First-principles data

Q: What does PET-OMAD-S (machine-learned potential) give for Ti2MoCN2 (I4/mmm)?
A: The formation energy is -1.23 eV per atom.

Q: What does r2SCAN+rVV10 give for HfTaAl2 (Cmmm) (remark: doubtful: it includes the strain energy of another functional's geometry)?
A: The formation energy is -0.32 eV per atom.

Experimentally, HfSi (Pnma) has a formation enthalpy of -142 kJ/mol (298 K).
Q: What does GGA-PBEsol give for hafnium monosilicide (HfSi) (Cmcm)?
A: The formation energy is -0.90 eV per atom.

Task: estimate the GGA-PBEsol result for Ca4Ag3AuAs4 (Imm2).
Answer: formation energy -0.79 eV per atom